| compound | symmetry | method | mass density [g/cm3] | signed distance to the hull of all other phases (positive above) [meV atom⁻¹] | energy of cohesion [eV/atom] |
|---|---|---|---|---|---|
| CoThH5 | R32, No. 155 | r2SCAN | 8.02 | 15 | 3.60 |